First-principles data

PET-MAD-S 1.6 (machine-learned potential) run on In2BP3 [No. 119], (001) biaxial strain, ε = -1.5% finished: atomic volume = 20.0 Å³/atom
HSE06 run on HgZn2CdSe3Te [No. 8] finished: calculated VBM–CBM gap = 0.80 eV